Calculated properties

| formula | space group | theory | remark | hole mass (harmonic mean over directions) [m_e] | shear modulus (Hill average) [GPa] | Young's modulus (Hill average) [GPa] | elastic constant C11 [GPa] | elastic constant C12 [GPa] |
|---|---|---|---|---|---|---|---|---|
| CsPbAs | R3m, rhombohedral | PBEsol | doubtful: it relaxed to a cell whose proportions differ from the given one's by over 8% | 0.362 | 12.45 | 31.48 | 40.28 | 16.14 |